Formula	Symmetry	Theory	Nearest neighbours (Mg–Sn) [Å]	Nearest neighbours (Sn–Sn) [Å]	Nearest neighbours (Ca–Sn) [Å]
Ca3MgSn12	P4/mmm, No. 123	r2SCAN	3.26	3.26	3.33